According to HSE06, K2AsTe3 (P21/c) has a calculated bandgap energy of 1.45 eV.